DFT results

Calculations on ZrRhPtIn (space group I-4m2, no. 119) with HSE yield a computed bandgap energy of 0.0 eV.

Calculations on Ti3Pd5 (space group P4/mmm, no. 123) (biaxial ε_∥ = +0.8%, (110) plane) with HSE yield a computed bandgap energy of 0.0 eV.

Calculations on IrSbP (space group P2_1/c, no. 14) (biaxial ε_∥ = -1.5%, (001) plane) with DD-RSH-CAM+SOC yield a computed bandgap energy of 1.1 eV.

Calculations on YInSc2Al2N6 (space group Cm) (+4.5% shear strain between [001] and [010]) with HSE yield a computed bandgap energy of 2.1 eV.

With HSE, we obtain for RbAu2PS4 (space group I222) (on the lattice of RbAu2PSe4) a computed bandgap energy of 2.6 eV.

With r2SCAN0+SOC, we obtain for PbBe7S5Se3 (space group P3m1, no. 156) a computed bandgap energy of 0.9 eV.

Calculations on SrZn2O3 (space group Immm, no. 71) (biaxial ε_∥ = -4.5%, (001) plane) with HSE yield a computed bandgap energy of 2.8 eV.

Calculations on NaBGeO4 (space group I-4, no. 82) with HLE17 yield a computed bandgap energy of 5.7 eV.

With DFT-LDA, we obtain for MgCdO2 (space group R-3m, no. 166) (biaxial ε_∥ = +2%, (0001) plane) a computed bandgap energy of 1.4 eV.

Calculations on CdZnGeSe4 (space group I-4, no. 82) (uniaxial [100] strain of +1.2%) with TASK yield a computed bandgap energy of 2.0 eV.

With PBE0, we obtain for alpha-V2O5 (space group Pmmn) (+3% uniaxial strain along [010]) a computed bandgap energy of 4.1 eV. Experimentally, unstrained V2O5 (orthorhombic, Pmmn) has an optical gap of 2.2 eV (single crystal, optical absorption edge).

With HSE, we obtain for Na2GeN2 (space group I4/mmm) (-0.75% biaxial strain in the (100) plane) a computed bandgap energy of 1.5 eV.